Simulation summary

| Crystal | Symmetry | System | Theory | Elastic strain energy [meV per atom] | Average in-plane normal stress (+ tensile, − compressive) [GPa] |
|---|---|---|---|---|---|
| IrPt7 | Cmmm | -1.5% biaxial strain in the (001) plane, other dimensions held | PET-OMat-S (machine-learned potential) | 11.38 | -7.933 |
| ReRu9 | P-6m2 | +0.5% biaxial strain in the (0001) plane | MACE-MPA-0 (machine-learned potential) | 1.584 | 3.585 |